With HSE06 on r2SCAN+rVV10 geometries, we obtain for the 180° domain wall on (100) in tetragonal PbTi0.917Zr0.083O3 (one random arrangement of 180 sites) (remark: not checked against measurements; the walls aren't all flat; may not be converged with the cell's length) a mean barrier for uniform one-step translation of the domain wall without kinks or nuclei of 124 mJ/m².
Calculations on Na in an interstitial position in HfZrO₄ (Cmmm, orthorhombic) with DFT-r2SCAN yield a nearest-neighbour distance d_NN of Na (neighbour: O), charge 0 of 2.04 Å.